Simulation summary

Within HSE06 hybrid DFT, RhAsO4 (I41md) is found to have a theoretical band gap of 1.50 eV.

AgBi₂SbO₆ (R3, rhombohedral) was studied in HSE06 hybrid DFT, where its theoretical band gap equals 3.87 eV.

Within HSE06 hybrid DFT, PbIF (P4/nmm) is found to have a theoretical band gap of 2.63 eV.

Within r2SCAN meta-GGA, AgSnF8 (C2) is found to have a theoretical band gap of 0.63 eV.

Within r2SCAN meta-GGA, RbNa2NbO4 (I-42m) is found to have a theoretical band gap of 4.77 eV.

AsI3 (P-1) was studied in r2SCAN+D4, where its theoretical band gap equals 2.09 eV. Experiment gives AsI3 (R-3) a band gap of 2.31 eV (90 K, indirect, optical absorption).

Within HSE06 hybrid DFT, CsPaSe3 (Pm-3m) is found to have a theoretical band gap of 1.58 eV.

Within HSE06 hybrid DFT, BeO (Cmc2₁, orthorhombic) is found to have a theoretical band gap of 9.01 eV. In the lab, BeO (P63mc) shows a band gap of 10.6 eV.